| Formula | Space group | System | Method | Result |
|---|---|---|---|---|
| CoPt₄Pd | P4/mmm | - | PBEsol | bulk modulus 262 GPa |
| Mg3Y3PtPd2 | P31m | Sn substituting for Mg, 1 in 9 | LDA | density of states within about 0.4 eV of the Fermi level 0.693 states/eV per atom |
| Cs₂Cd₂SPo₂ | C2/m | Cdᵢ (q = 0), cell size N_atoms = 28 | HSE06 | theoretical widest gap near the Fermi level 0.884 eV; theoretical gap between filled and empty levels 0.884 eV |
| Ru₃Rh₂CoAl₆ | C2/m | Ag_Ru (site 1 of 2), 1 out of 6 | HSE06 | density of states within about 0.4 eV of the Fermi level 0.168 states/eV per atom |
| TiNi₃Al₄ | I4/mmm | (100) slab, film 3.9 angstroms in thickness | HSE06 | work function 4.20 eV |
| MgCu₂SiS₂Se₂ | C2 | N_S, 1 out of 8 | r2SCAN | lattice constant a 11.76 Å; lattice constant b 5.452 Å; lattice constant c 5.472 Å; mean distance from the doped site to its 4 nearest neighbours 1.909 Å; change in volume per atom -2.960 % |
| SrCuGa₂Al | I4̄m2 | Ni_Cu, 1 out of 5 | r2SCAN | substitution energy -0.04 eV |
| ScAgTe₂ | P4̄2₁m | (001) slab, film 13.7 angstroms in thickness | HSE06 | electron affinity 3.96 eV |